| Compound | Symmetry | System | Theory | Remark | Result | lab value |
|---|---|---|---|---|---|---|
| rutile hafnium oxide | - | - | PBEsol | - | theoretical E_g^dir 3.837 eV | HfO2 (phase not stated): smallest direct gap = 5.9 eV |
| GeSc2S2Te2 | R3m | at the lattice parameters of GeAs2S2Te2 | rev-vdW-DF2 | - | nearest-neighbor distance averaged over all atoms 2.601 Å; mean Sc-site bond distance (CN = 6) 2.942 Å | - |
| KNaH2Te2 | Pm | - | r2SCANh | - | theoretical E_g 3.27 eV | - |
| Zn8S5Se3 | P3m1 | - | PET-MAD-S 1.6 (machine-learned potential) | - | lowest zone-centre optic mode frequency (negative when imaginary) 28.90 cm^-1 | - |
| Sn2GeSi | Pm | +3.6% shear strain between [010] and [100] | PBE+D3 | - | density of states N(E) averaged over approximately E_F ± 0.4 eV 0.091 states/eV per atom; strain energy 3.709 meV per atom; shear stress 1.170 GPa | - |
| Cs2AgAuI3Cl3 | Amm2 | 33% unlike-species pairs, Amm2 ordering | PBE | - | enthalpy of formation -0.98 eV/atom | - |
| cubic lead hafnate | Pm-3m | - | PBEsol | doubtful | hole effective mass (harmonic mean over directions) 0.459 mₑ | - |
| WMoS2Se2 | P-6m2 | - | PBE | - | hole effective mass (harmonic mean over directions) 0.730 mₑ | - |
| InAlO3 | R3m | - | SevenNet-l3i5+D3(BJ) (machine-learned potential) | - | lowest zone-centre optic mode frequency (negative when imaginary) 175.0 cm^-1 | - |
| Cu2SnF6 | P-31m | - | PBE+D3 | doubtful: it includes the strain energy of another functional's geometry | enthalpy of formation -1.80 eV/atom | - |
| hexagonal lanthanum oxide | - | - | GW (G0W0@PBE) | - | theoretical E_g^dir 5.531 eV | La2O3 (C-form, Ia-3): optical gap = 5.6 eV (film, onset of strong absorption, UV absorption edge) |
| TeSe2 | P4_32_12 | (110) biaxial strain, ε = +1% | AM05 | - | theoretical E_g^dir 0.946 eV | - |
| Sb16Te3 | R-3m | +2% biaxial strain in the (0001) plane | PBE+D3(BJ) | - | perpendicular strain ε_⊥ along the (0001) normal -2.129 % | - |
| ZrSi2 | Fddd | -3% biaxial strain in the (001) plane | PBEsol | - | theoretical E_g 0.00 eV | unstrained ZrSi2 (phase not stated): band gap = 0 eV (metallic, no gap) |
| ScGe2SbTe5 | P3m1 | (0001) biaxial strain, ε = +1.5% | HSEsol | - | theoretical E_g^dir 0.643 eV | - |
| CoPt3SiGe3 | Pm | - | AM05 | - | enthalpy of formation -0.47 eV/atom | - |
| BaNiHfO4 | I4mm | - | PBEsol | - | ρ 8.064 g/cc; nearest-neighbor distance averaged over all atoms 2.056 Å; unit cell dimension a 3.698 Å; c-axis length 13.21 Å; mean Ni-site bond distance (CN = 4) 1.868 Å | - |
| VWS2Se2 | P3m1 | - | rev-vdW-DF2 | - | magnetic moment 0.13 μB per atom | - |
| Au4V2O7 | P-3m1 | - | WC | doubtful: it includes the strain energy of another functional's geometry | enthalpy of formation -0.75 eV/atom | - |
| InGaSb2 | P3m1 | - | revPBE | - | lowest zone-centre optic mode frequency (negative when imaginary) 35.34 cm^-1 | - |
| Hf4CoCu | C2/m | -0.75% uniaxial deformation along [010] | PBE | - | density of states N(E) averaged over approximately E_F ± 0.2 eV 0.764 states/eV per atom; spin polarisation in the vicinity of the Fermi level 4.96 %; maximum site-projected spin moment 0.831 μ_B; strain energy 0.474 meV per atom; uniaxial stress (tension positive) -1.229 GPa | - |
| MgHgS2 | P-4m2 | - | PBEsol | doubtful | low-frequency dielectric constant 12.1 | - |
| W6C5 | C2/m | [100] axis strained by +1.5%, remaining dimensions unchanged | LDA | - | density of states N(E) averaged over approximately E_F ± 0.4 eV 0.347 states/eV per atom; uniaxial stress (tension positive) 9.849 GPa | - |
| ReSTe | P-3m1 | - | LAK | - | density of states N(E) averaged over approximately E_F ± 0.2 eV 0.680 states/eV per atom | - |